First-principles data

Task: estimate the HSE06 on r²SCAN geometries result for In2O3 (Ia-3) with Lu on 3.12% of the In sites (9.5×10²⁰ cm⁻³) (periodic array of neutral dopants, site beside 6 O, at the undoped r2SCAN lattice, site symmetry 2, no spin-orbit coupling) (remark: not checked against measurements; another form is close in energy, and other methods may prefer it).
Answer: shift of the valence band edge on doping (aligned at the host's cores) -0.010 eV, spectral weight kept by the valence band edge 97 %, share of the valence band edge on Lu 0.1 %, shift of the conduction band edge on doping (aligned at the host's cores) 0.084 eV, spectral weight kept by the conduction band edge 98 % and share of the conduction band edge on Lu 1.0 %

Task: estimate the TASK on r²SCAN geometries result for InGaZnO4 (R3m) with Si on 11.1% of the Ga sites (1.4×10²¹ cm⁻³) (crystal with Ga and Zn in separate layers, periodic array of neutral dopants, at the undoped r2SCAN lattice, no spin-orbit coupling) (remark: not checked against measurements).
Answer: shift of the valence band edge on doping (aligned at the host's cores) -0.082 eV, spectral weight kept by the valence band edge 97 %, share of the valence band edge on Si 0.1 %, shift of the conduction band edge on doping (aligned at the host's cores) -0.102 eV, spectral weight kept by the conduction band edge 99 % and share of the conduction band edge on Si 1.3 %

Q: What does r²SCAN give for SiGe (F-43m) with a substitutional nitrogen concentration of 1.5×10²¹ cm⁻³ (6.25% of the germanium sublattice) (periodically doped ordered alloy, neutral dopants in the 3m-symmetric configuration, cell held at the pristine r2SCAN size and shape, no spin-orbit interaction) (remark: not checked against measurements; another form is close in energy, and other methods may prefer it)?
A: The shift of the valence band edge on doping (aligned at the host's cores) is -0.115 eV, the spectral weight kept by the valence band edge is 75 %, the share of the valence band edge on N is 3.1 %, the spin splitting of the valence band edge (minority minus majority) is -0.029 eV, the shift of the conduction band edge on doping (aligned at the host's cores) is -0.079 eV and the spectral weight kept by the conduction band edge is 51 %.

Task: estimate the r²SCAN result for β-phase Ga2O3 (C2/m) doped on Ga sites to W/(W + Ga) = 1.67 at.% (6.3×10²⁰ W atoms/cm³) (dopants: neutral and periodic, site neighbors: 6 O, lattice: undoped r2SCAN, site symmetry: m, SOC: off) (remark: not checked against measurements; dopant states pin the Fermi level, so the carrier count is an estimate).
Answer: shift of the valence band edge on doping (aligned at the host's cores) -0.020 eV, spectral weight kept by the valence band edge 99 %, share of the valence band edge on W 0.0 %, spin splitting of the valence band edge (minority minus majority) 0.006 eV, shift of the conduction band edge on doping (aligned at the host's cores) 0.043 eV and spectral weight kept by the conduction band edge 86 %

Q: What does r²SCAN give for diamond-structure Ge (Fd-3m) in which Sb replaces 1.85% of the atoms (N_Sb = 8.1×10²⁰ cm⁻³) (neutral dopants in a periodic supercell, undoped r2SCAN lattice parameters, without SOC, CBM taken at L) (remark: not checked against measurements)?
A: The shift of the valence band edge on doping (aligned at the host's cores) is -0.060 eV, the spectral weight kept by the valence band edge is 99 %, the share of the valence band edge on Sb is 2.7 %, the shift of the conduction band edge on doping (aligned at the host's cores) is -0.061 eV, the spectral weight kept by the conduction band edge is 99 % and the share of the conduction band edge on Sb is 3.3 %.

Q: What does HSE06 on r²SCAN geometries give for heavily selenium-doped β-Ga2O3 (C2/m) with dopants occupying 2.78% of the oxygen sites (1.6×10²¹ atoms/cm³) (periodic array of neutral dopants, site beside 3 Ga (1 of them tetrahedral), at the undoped r2SCAN lattice, no spin-orbit coupling) (remark: not checked against measurements)?
A: The shift of the valence band edge on doping (aligned at the host's cores) is -0.112 eV, the spectral weight kept by the valence band edge is 77 %, the share of the valence band edge on Se is 1.3 %, the shift of the conduction band edge on doping (aligned at the host's cores) is 0.132 eV, the spectral weight kept by the conduction band edge is 96 % and the share of the conduction band edge on Se is 1.8 %.

Task: estimate the HSE06 on r²SCAN geometries result for heavily fluorine-doped β-Ga2O3 (C2/m) with dopants occupying 5.56% of the oxygen sites (3.2×10²¹ atoms/cm³) (ordered neutral dopants, 3 Ga neighbors (1 tetrahedral), undoped-host lattice (r2SCAN), site sym. m, w/o SOC) (remark: not checked against measurements; another form is close in energy, and other methods may prefer it).
Answer: shift of the valence band edge on doping (aligned at the host's cores) -0.109 eV, spectral weight kept by the valence band edge 87 %, share of the valence band edge on F 0.4 %, shift of the conduction band edge on doping (aligned at the host's cores) -0.523 eV, spectral weight kept by the conduction band edge 97 % and share of the conduction band edge on F 1.7 %

Task: estimate the TASK on r²SCAN geometries result for GaN (P63mc) with Se on 1.39% of the N sites (6.1×10²⁰ cm⁻³) (periodic array of neutral dopants, at the undoped r2SCAN lattice, no spin-orbit coupling) (remark: not checked against measurements).
Answer: shift of the valence band edge on doping (aligned at the host's cores) -0.010 eV, spectral weight kept by the valence band edge 99 %, share of the valence band edge on Se 0.9 %, shift of the conduction band edge on doping (aligned at the host's cores) -0.030 eV, spectral weight kept by the conduction band edge 98 % and share of the conduction band edge on Se 0.4 %